Computed values

| compound | space group | system | method | result |
|---|---|---|---|---|
| Sr3Sc2Cu2O5Se2 | I4/mmm | neutral scandium vacancy (V(Sc)), 28-atom cell, from the pure elements | DFT-r2SCAN | defect formation energy 12.31 eV |
| PdNi5PtGe4 | P3m1 | neutral platinum-on-germanium antisite defect (Pt(Ge)) (7-fold site), 33-atom cell, from the pure elements | DFT-PBEsol | defect formation energy 1.46 eV |
| La2AsSe | C2/c | - | PET-OMAD-S (machine-learned potential) | energy of formation -1.70 eV/atom |
| Pb3TeO4I2 | Amm2 | (010) slab, 5.7 Å film | SevenNet-0 (machine-learned potential) | surface energy 0.28 J/m2 |
| Ag2MoBr6 | R-3 | 2D sheet, 1 layer | optB86b-vdW+SOC | net moment 0.22 μB/atom |
| V2Pd2C | R-3m | (10-11) surface, 7.3 Å film | HSE12s | density of states within about 0.2 eV of the Fermi level 0.482 states/eV per atom |
| titanium dichloride | R3m | 2D sheet, 4 layers | rVV10 | mean electron mass 1.43 m_e |
| Fr2KCdF6 | I4/m | O substituting for F (site 1 of 2), 1 in 18 | DFT-r2SCAN | substitution energy 3.92 eV |
| TaVN | P3m1 | - | PET-OMat-S (machine-learned potential) | bulk modulus 233 GPa |
| InGa6AlP8 | P1 | neutral aluminum-on-gallium antisite defect (Al(Ga)) (site 5 of 6), 32-atom cell | DFT-r2SCAN | mean outward shift of the defect site's first shell of neighbours 0.008 Å; largest shift of a host atom 0.016 Å |
| RbCdIrCl6 | P312 | (11-20) slab, 9.8 Å film | DFT-HSE06 | surface energy 0.34 J/m2 |
| K2NiF4-type barium orthostannate | - | ruthenium at the tin position (Ru(Sn)), 1 in 5 | DFT-r2SCAN | substitution energy 2.33 eV |